## rhodium selenide Rh2Se3 [Pbcn, orthorhombic]
DFT (r2SCAN) results
shear elastic modulus: 67.2 GPa
elastic modulus: 173 GPa
Poisson's ratio ν: 0.29
ρ: 8.02 g/cm³
bulk modulus (K): 134 GPa
elastic anisotropy index Aᵁ: 0.33

## Y6FeGa2 intermetallic [P-62m, hexagonal]
DFT (r2SCAN) results
shear elastic modulus: 27.4 GPa
elastic modulus: 70.7 GPa
Poisson's ratio ν: 0.29
ρ: 5.18 g/cm³
bulk modulus (K): 56.5 GPa
elastic anisotropy index Aᵁ: 0.54

## SnSi2S6 [C2/c]
DFT (r2SCAN) results
shear elastic modulus: 17.7 GPa
elastic modulus: 43.2 GPa
Poisson's ratio ν: 0.22
ρ: 2.82 g/cm³
bulk modulus (K): 25.6 GPa
elastic anisotropy index Aᵁ: 1.3

## zirconium palladium indium antimonide Zr2Pd2InSb [I-42d, tetragonal]
DFT (r2SCAN) results
shear elastic modulus: 57.6 GPa
elastic modulus: 150 GPa
Poisson's ratio ν: 0.30
ρ: 8.16 g/cm³
bulk modulus (K): 126 GPa
elastic anisotropy index Aᵁ: 0.10

## NaNd3GeS7 [P6_3, hexagonal]
DFT (r2SCAN) results
shear elastic modulus: 35.5 GPa
elastic modulus: 90.5 GPa
Poisson's ratio ν: 0.28
ρ: 4.67 g/cm³
bulk modulus (K): 67.3 GPa
elastic anisotropy index Aᵁ: 0.27
experiment: density = 4.905 g/cm³ (hexagonal, single crystal, calculated from X-ray cell)

## Rh6IrPt [P4/mmm]
DFT (r2SCAN) results
shear elastic modulus: 163 GPa
elastic modulus: 413 GPa
Poisson's ratio ν: 0.27
ρ: 14.9 g/cm³
bulk modulus (K): 293 GPa
elastic anisotropy index Aᵁ: 0.24

## copper titanium fluoride Cu2TiF8 [C2/m, monoclinic]
DFT (r2SCAN) results
shear elastic modulus: 25.0 GPa
elastic modulus: 66.4 GPa
Poisson's ratio ν: 0.33
ρ: 4.17 g/cm³
bulk modulus (K): 58.8 GPa
elastic anisotropy index Aᵁ: 2.5

## RbNbB2O6 [Pmn21]
DFT (r2SCAN) results
shear elastic modulus: 26.8 GPa
elastic modulus: 67.9 GPa
Poisson's ratio ν: 0.27
ρ: 3.49 g/cm³
bulk modulus (K): 47.0 GPa
elastic anisotropy index Aᵁ: 3.8

## LaPtAl6 intermetallic [P4/mmm, tetragonal]
DFT (r2SCAN) results
shear elastic modulus: 57.1 GPa
elastic modulus: 143 GPa
Poisson's ratio ν: 0.25
ρ: 5.27 g/cm³
bulk modulus (K): 96.0 GPa
elastic anisotropy index Aᵁ: 0.16

## Pt2GaSn intermetallic [P-6m2, hexagonal]
DFT (r2SCAN) results
shear elastic modulus: 42.1 GPa
elastic modulus: 115 GPa
Poisson's ratio ν: 0.37
ρ: 12.8 g/cm³
bulk modulus (K): 148 GPa
elastic anisotropy index Aᵁ: 3.1

## tantalum rhodium indium antimonide Ta2Rh2InSb [I-42d, tetragonal]
DFT (r2SCAN) results
shear elastic modulus: 72.7 GPa
elastic modulus: 192 GPa
Poisson's ratio ν: 0.32
ρ: 11.5 g/cm³
bulk modulus (K): 178 GPa
elastic anisotropy index Aᵁ: 0.03

## Sc2Zn2Al intermetallic [P4/mbm, tetragonal]
DFT (r2SCAN) results
shear elastic modulus: 38.5 GPa
elastic modulus: 100 GPa
Poisson's ratio ν: 0.30
ρ: 4.47 g/cm³
bulk modulus (K): 83.2 GPa
elastic anisotropy index Aᵁ: 7.3

## YTi2Co3 intermetallic [P4/mmm, tetragonal]
DFT (r2SCAN) results
shear elastic modulus: 75.1 GPa
elastic modulus: 188 GPa
Poisson's ratio ν: 0.25
ρ: 6.63 g/cm³
bulk modulus (K): 125 GPa
elastic anisotropy index Aᵁ: 0.13

## YZrIr4 intermetallic [F-43m, cubic]
DFT (r2SCAN) results
shear elastic modulus: 112 GPa
elastic modulus: 290 GPa
Poisson's ratio ν: 0.30
ρ: 15.2 g/cm³
bulk modulus (K): 238 GPa
elastic anisotropy index Aᵁ: 0.25

## strontium niobium nitride Sr2NbN3 [Cmc2_1, orthorhombic]
DFT (r2SCAN) results
shear elastic modulus: 32.0 GPa
elastic modulus: 85.7 GPa
Poisson's ratio ν: 0.34
ρ: 4.57 g/cm³
bulk modulus (K): 86.1 GPa
elastic anisotropy index Aᵁ: 0.98

## CaBePF [P4/nmm, tetragonal]
DFT (r2SCAN) results
shear elastic modulus: 49.9 GPa
elastic modulus: 124 GPa
Poisson's ratio ν: 0.24
ρ: 2.82 g/cm³
bulk modulus (K): 79.7 GPa
elastic anisotropy index Aᵁ: 0.24

## zirconium rhodium sulfide Zr3RhS [Cmcm, orthorhombic]
DFT (r2SCAN) results
shear elastic modulus: 62.9 GPa
elastic modulus: 164 GPa
Poisson's ratio ν: 0.30
ρ: 6.92 g/cm³
bulk modulus (K): 137 GPa
elastic anisotropy index Aᵁ: 0.22

## Y5Ru4In intermetallic [P4/mmm, tetragonal]
DFT (r2SCAN) results
shear elastic modulus: 43.0 GPa
elastic modulus: 113 GPa
Poisson's ratio ν: 0.31
ρ: 7.62 g/cm³
bulk modulus (K): 97.5 GPa
elastic anisotropy index Aᵁ: 0.20

## Sr2Pd3Zn [P63/mmc]
DFT (r2SCAN) results
shear elastic modulus: 27.1 GPa
elastic modulus: 72.6 GPa
Poisson's ratio ν: 0.34
ρ: 7.58 g/cm³
bulk modulus (K): 75.6 GPa
elastic anisotropy index Aᵁ: 0.55

## Mg8RhSn2 [Immm]
DFT (r2SCAN) results
shear elastic modulus: 21.5 GPa
elastic modulus: 56.3 GPa
Poisson's ratio ν: 0.31
ρ: 3.80 g/cm³
bulk modulus (K): 48.2 GPa
elastic anisotropy index Aᵁ: 1.3

## bismuth hafnium selenide BiHfSe [P3m1, trigonal]
r2SCAN+rVV10 results
shear elastic modulus: 20.3 GPa
elastic modulus: 50.6 GPa
Poisson's ratio ν: 0.25
ρ: 9.61 g/cm³
bulk modulus (K): 31.1 GPa
elastic anisotropy index Aᵁ: 1.7

## Ni3CdN [Pm-3m]
DFT (r2SCAN) results
shear elastic modulus: 73.9 GPa
elastic modulus: 198 GPa
Poisson's ratio ν: 0.34
ρ: 9.04 g/cm³
bulk modulus (K): 203 GPa
elastic anisotropy index Aᵁ: 0.11

## yttrium bismuth chromium oxide YBiCr2O6 [R3, rhombohedral]
r2SCAN+U results
shear elastic modulus: 84.7 GPa
elastic modulus: 215 GPa
Poisson's ratio ν: 0.27
ρ: 7.19 g/cm³
bulk modulus (K): 146 GPa
elastic anisotropy index Aᵁ: 0.48

## yttrium copper arsenide Y2CuAs [Amm2, orthorhombic]
DFT (r2SCAN) results
shear elastic modulus: 53.2 GPa
elastic modulus: 132 GPa
Poisson's ratio ν: 0.24
ρ: 5.96 g/cm³
bulk modulus (K): 84.2 GPa
elastic anisotropy index Aᵁ: 0.21

## Sr2Pb2CuFeO6 [Pmc2_1, orthorhombic]
r2SCAN+U results
shear elastic modulus: 32.8 GPa
elastic modulus: 86.1 GPa
Poisson's ratio ν: 0.31
ρ: 7.13 g/cm³
bulk modulus (K): 76.1 GPa
elastic anisotropy index Aᵁ: 1.3

## K2MoO3S [C2/m]
DFT (r2SCAN) results
shear elastic modulus: 7.3 GPa
elastic modulus: 20.1 GPa
Poisson's ratio ν: 0.37
ρ: 2.95 g/cm³
bulk modulus (K): 25.4 GPa
elastic anisotropy index Aᵁ: 14

## V2Mn4Al3 intermetallic [P-3m1, trigonal]
DFT (r2SCAN) results
shear elastic modulus: 65.0 GPa
elastic modulus: 161 GPa
Poisson's ratio ν: 0.24
ρ: 5.32 g/cm³
bulk modulus (K): 103 GPa
elastic anisotropy index Aᵁ: 3.4

## strontium antimonide Sr2Sb3 [P2_1/c, monoclinic]
r2SCAN+rVV10 results
shear elastic modulus: 21.9 GPa
elastic modulus: 54.6 GPa
Poisson's ratio ν: 0.25
ρ: 5.42 g/cm³
bulk modulus (K): 36.0 GPa
elastic anisotropy index Aᵁ: 0.11

## MnFe intermetallic [Pmmn, orthorhombic]
DFT (r2SCAN) results
shear elastic modulus: 81.4 GPa
elastic modulus: 199 GPa
Poisson's ratio ν: 0.22
ρ: 7.32 g/cm³
bulk modulus (K): 120 GPa
elastic anisotropy index Aᵁ: 1.8

## strontium indium aluminum telluride SrInAlTe4 [P4/nbm, tetragonal]
r2SCAN+rVV10 results
shear elastic modulus: 15.7 GPa
elastic modulus: 39.5 GPa
Poisson's ratio ν: 0.25
ρ: 5.04 g/cm³
bulk modulus (K): 26.4 GPa
elastic anisotropy index Aᵁ: 0.33

## tantalum niobium phosphide TaNbP [Pnma, orthorhombic]
DFT (r2SCAN) results
shear elastic modulus: 99.1 GPa
elastic modulus: 258 GPa
Poisson's ratio ν: 0.30
ρ: 10.7 g/cm³
bulk modulus (K): 215 GPa
elastic anisotropy index Aᵁ: 0.36

## SrRhSn intermetallic [P4/nmm, tetragonal]
DFT (r2SCAN) results
shear elastic modulus: 26.4 GPa
elastic modulus: 67.7 GPa
Poisson's ratio ν: 0.28
ρ: 6.62 g/cm³
bulk modulus (K): 50.7 GPa
elastic anisotropy index Aᵁ: 0.35